| Crystal | Symmetry | Case | Method | Remark | Highest optical phonon frequency at Γ [1/cm] |
|---|---|---|---|---|---|
| Pb2Pt | #139 | - | PBE+D3(BJ) | without LO-TO splitting | 104 |
| Al2InN3 | #156 | +1% uniaxial strain along [11-20] | PET-OMat-S (machine-learned potential) | without LO-TO splitting | 764 |
| CuAuTl2O2 | #12 | - | PBEsol | without LO-TO splitting | 623 |
| TiAs | #225 | - | optB88-vdW | without LO-TO splitting | 254 |